First-principles data

a shorted capacitor of tetragonal (P4mm) PbTiO3 (001) on SrO-ended SrRuO3(001) and under Ir(001), 17 cation planes thick, ending in TiO2, cubic perovskite SrRuO3 and fcc Ir strained to fit the film, abrupt single-domain model, polarized away from the top interface, planes counted from the interface that the polarization points away from | r2SCAN+rVV10 (remark: not checked against measurements) | out-of-plane polar cation–anion displacement δ_z in cation plane 13 0.28 Å | out-of-plane polar cation–anion displacement δ_z in cation plane 14 0.35 Å | out-of-plane polar cation–anion displacement δ_z in cation plane 15 0.26 Å | out-of-plane polar cation–anion displacement δ_z in cation plane 16 0.31 Å | out-of-plane polar cation–anion displacement δ_z in cation plane 17 0.20 Å
a shorted capacitor of tetragonal (P4mm) PbZr0.5Ti0.5O3 (001) between Cu(001) electrodes, 16 cation planes thick, ending in (Zr,Ti)O2 below and PbO above, ordered alloy, fcc Cu strained to fit the film, single domain, polarized toward the top interface, planes counted from the interface that the polarization points away from | r2SCAN+rVV10 (remark: not checked against measurements) | out-of-plane polar cation–anion displacement δ_z in cation plane 13 0.35 Å | out-of-plane polar cation–anion displacement δ_z in cation plane 14 0.45 Å | out-of-plane polar cation–anion displacement δ_z in cation plane 15 0.35 Å | out-of-plane polar cation–anion displacement δ_z in cation plane 16 0.56 Å